Calculated properties

With DFT (PBE), we obtain for CoRh [R$\bar{3}$m] (uniaxial [11$\bar{2}$0] strain of +1%) a total magnetic moment per atom of 1.17 μB per atom. With DFT (PBEsol), we obtain for Ni$_2$Co$_4$Ru [Cm] ((010) in-plane biaxial strain of +1.6%) a total magnetic moment per atom of 1.09 μB per atom.